crystal  symmetry  method  vibrational free energy (50 K) [meV/atom]  vibrational free energy (100 K) [meV/atom]  vibrational free energy (200 K) [meV/atom]  vibrational free energy (298 K) [meV/atom]  vibrational free energy (600 K) [meV/atom]  vibrational free energy (1000 K) [meV/atom]
C10H16O4S2  P-1  r2SCAN+rVV10  220  219  213  204  159  64